Computed values

compound & space group & case & method & remark & result & observed \\
\hline
Sc3VRu4 & #166 & - & DFT (r2SCAN) & - & density of states within about 0.2 eV of the Fermi level 0.527 states/eV per atom & - \\
CrPt4Ni3 & I4/mmm & -3.6% uniaxial strain along [001], other dimensions held & TM & - & density of states within about 0.2 eV of the Fermi level 1.125 states/eV per atom; spin polarisation near the Fermi level -13.41 %; largest spin moment on one atom 2.192 μB & - \\
Ni2InSn & #40 & at 4 GPa & DFT (r2SCAN) & - & density of states within about 0.2 eV of the Fermi level 0.452 states/eV per atom & - \\
NpAl3 & #221 & under uniaxial strain of +4.5% in the [110] direction, other dimensions fixed & LDA (VWN) & not the ground state & density of states within about 0.2 eV of the Fermi level 2.102 states/eV per atom; mean Fermi velocity 1.137 10⁵ m/s; spin polarisation near the Fermi level 73.98 %; largest spin moment on one atom 3.391 μB & unstrained NpAl3 (AuCu3 type, Pm-3m): ordered moment = 1.2 μB (for Np, neutron diffraction or Mössbauer) \\
Nb7Ru & #229 & +4.5% uniaxial deformation along [001] & HISS & - & density of states within about 0.2 eV of the Fermi level 0.891 states/eV per atom; energy relative to the unstrained cell 21.38 meV/atom; uniaxial stress, positive in tension 9.888 GPa & - \\
BaEuAg2Cu2Ge4 & #21 & - & DFT (r2SCAN) & - & density of states within about 0.2 eV of the Fermi level 0.547 states/eV per atom; spin polarisation near the Fermi level 39.48 %; shear modulus (Hill average) 39.05 GPa; Young's modulus (Hill average) 99.67 GPa; largest spin moment on one atom 6.830 μB; Poisson's ratio (Hill average) 0.276 & - \\
Pb2SiGe2 & #8 & - & WC & - & density of states within about 0.2 eV of the Fermi level 0.145 states/eV per atom & - \\
Nb4Au3 & #191 & - & r2SCAN+D3(BJ)-ATM & - & density of states within about 0.2 eV of the Fermi level 0.898 states/eV per atom & - \\
MnPt3Pd & #44 & - & DFT-LDA & not the ground state & density of states within about 0.2 eV of the Fermi level 1.457 states/eV per atom; spin polarisation near the Fermi level 19.81 %; largest spin moment on one atom 3.303 μB & - \\
Ca2Fe2N3 & #12 & - & DFT (r2SCAN) & - & density of states within about 0.2 eV of the Fermi level 0.663 states/eV per atom & - \\
WAl5 & R32 & -2% biaxial strain in the (10-10) plane & DFT (r2SCAN) & - & density of states within about 0.2 eV of the Fermi level 0.237 states/eV per atom; energy relative to the unstrained cell 11.75 meV/atom; mean in-plane stress, positive in tension -6.330 GPa & - \\
CrV2MoN4 & #164 & +2% equibiaxial strain in (0001), other strain components zero & SCAN+rVV10 & - & density of states within about 0.2 eV of the Fermi level 0.365 states/eV per atom; energy relative to the unstrained cell 17.41 meV/atom; mean in-plane stress, positive in tension 15.40 GPa & - \\
TaTi2Se4Te2 & #156 & - & rev-vdW-DF2 & doubtful: the average over energy may be far from the value at the Fermi level itself, and can even change the other way & density of states within about 0.2 eV of the Fermi level 0.833 states/eV per atom & - \\
TaAg & #129 & at the lattice parameters of TaPd & WC & - & density of states within about 0.2 eV of the Fermi level 0.859 states/eV per atom; mean Fermi velocity 3.892 10⁵ m/s & - \\
S & #139 & at 2 GPa & DFT-LDA & - & density of states within about 0.2 eV of the Fermi level 0.311 states/eV per atom; mean Fermi velocity 9.153 10⁵ m/s & - \\
Nb2C & P-3m1 & +2% biaxial strain in the (11-20) plane & DFT (r2SCAN) & - & density of states within about 0.2 eV of the Fermi level 0.311 states/eV per atom; mean Fermi velocity 3.251 10⁵ m/s; energy relative to the unstrained cell 15.98 meV/atom; mean in-plane stress, positive in tension 8.767 GPa & - \\
Pd3Au2Ga2 & #12 & under uniaxial strain of -3% in the [001] direction, other dimensions fixed & hybrid DFT (HSE06) & - & density of states within about 0.2 eV of the Fermi level 0.260 states/eV per atom; energy relative to the unstrained cell 7.471 meV/atom; uniaxial stress, positive in tension -5.150 GPa & - \\
PtCu & #221 & - & DFT-LDA & - & density of states within about 0.2 eV of the Fermi level 1.266 states/eV per atom; mean Fermi velocity 2.938 10⁵ m/s & - \\
V3Cr3Ge2 & R32 & -0.8% biaxial strain in the (0001) plane & optB88-vdW & - & density of states within about 0.2 eV of the Fermi level 0.503 states/eV per atom & - \\
Ir6Pt & #12 & - & MS1 & - & density of states within about 0.2 eV of the Fermi level 0.886 states/eV per atom & - \\
NiRuF6 & #149 & -2% uniaxial deformation along [1-100] & AM05 & - & density of states within about 0.2 eV of the Fermi level 0.590 states/eV per atom; spin polarisation near the Fermi level -99.48 %; largest spin moment on one atom 1.640 μB & - \\
SrLa3Mg4 & #123 & - & DFT (r2SCAN) & - & density of states within about 0.2 eV of the Fermi level 1.089 states/eV per atom; shear modulus (Hill average) 18.21 GPa; Young's modulus (Hill average) 45.56 GPa; elastic constant C11 67.11 GPa; elastic constant C12 -1.13 GPa; elastic constant C13 25.64 GPa & - \\
MgLaNi2Al2 & #164 & at the lattice parameters of MgLaNi2Ga2 & DFT (PBEsol) & - & density of states within about 0.2 eV of the Fermi level 0.671 states/eV per atom & - \\
Ti3Ni3Si2Ge & #174 & at the lattice parameters of Ti3Pd3Si2Ge & hybrid DFT (HSE06) & - & density of states within about 0.2 eV of the Fermi level 0.295 states/eV per atom & - \\